Simulation summary

Within r2SCAN meta-GGA, Rb3Cr(O2)4 (I-42m) is found to have a conduction-band density-of-states effective mass of 9.2 mₑ, a conduction band effective density of states Nc at 300 K of 7e+20 per cm³, a gap to the next-higher conduction band in the same spin channel of 0.00 eV, a separation between the spin-up and spin-down conduction band minima of 0.03 eV, a hole eff. mass of 7.8 mₑ and a mdh* of 11 mₑ.

Yb2Si5N8 (Cc) was studied in r2SCAN meta-GGA, where its conduction-band density-of-states effective mass equals 0.66 mₑ, its conduction band effective density of states Nc at 300 K equals 1.4e+19 per cm³, its gap to the next-higher conduction band equals 0.63 eV, its mdh* equals 44 mₑ, its effective density of states for holes at T = 300 K equals 7.4e+21 per cm³ and its E(VB) − E(VB−1) equals 0.00 eV.